Calculated properties

When manganese palladium oxide (Mn2Pd3O8) in C2/m is calculated with r2SCAN+SOC, the magnetocrystalline anisotropy constant is 0.24 MJ/m³ and the magnetic anisotropy energy (MAE) is 0.12 meV per magnetic atom.
We ran r2SCAN meta-GGA on the Ba-Mg-In compound Ba3Mg7In2 in P2/m and found that its number of 5p electrons per barium atom in filled states is 6.0, its DOS-weighted average of E − EF over occupied Ba 5p states is -14.07 eV, its number of 5s electrons per indium atom in filled states is 1.7, its DOS-weighted average of E − EF over occupied In 5s states is -5.37 eV, its number of 5p electrons per indium atom in filled states is 3.7 and its DOS-weighted average of E − EF over occupied In 5p states is -1.58 eV.
When α-DyAl3 is calculated with r2SCAN meta-GGA, the bare intraband plasma frequency ħω_p is 4.48 eV, the smallest principal Drude plasma energy ħω_p is 4.26 eV, the first (lowest) plasmon energy is 15.13 eV, the solar absorptance αs (opaque) is 38 %, the daylight transmittance of a 10 nm film is 15 % and the width of the hyperbolic frequency range is 0.00 eV.
We ran r2SCAN+U shifted to the HSE06 gap on strontium molybdenum trioxide in Ibam and found that its RI (long-wavelength limit) is 2.67, its clamped-ion dielectric permittivity ε(∞) is 7.13, its optical anisotropy Δn in the long-wavelength limit is 0.872, its birefringence (λ = 589 nm) is 1.172, its lowest photon energy with direct absorption coefficient α_dir ≥ 1 μm⁻¹ is 1.65 eV and its calculated absorption threshold measured from the band-gap energy is 0.47 eV.
When Y3CF3 in R-3 is calculated with r2SCAN meta-GGA, the E_form is -2.70 eV per atom.
We ran r2SCAN meta-GGA on SrInSn4 in F-43m and found that its zz component of the Sr electric-field-gradient tensor in its principal axis system is 0.00 ×10²¹ V/m², its zz component of the In electric-field-gradient tensor in its principal axis system is 0.00 ×10²¹ V/m², its zz component of the Sn electric-field-gradient tensor in its principal axis system is 5.18 ×10²¹ V/m² and its asymmetry parameter of the electric field gradient at Sn is 0.00.
We ran r2SCAN+rVV10 on C24H20BrNO3 in P1 and found that its electron effective mass at 12° from c* is 2.5 m_e, its effective electron mass at 11° to the a direction is 5.5 m_e and its electron effective mass m* along a direction tilted 11° from the reciprocal axis b* is 23 m_e.
When manganese metatitanate in Cmcm is calculated with HSE06 hybrid DFT, the calculated band-gap energy is 3.14 eV.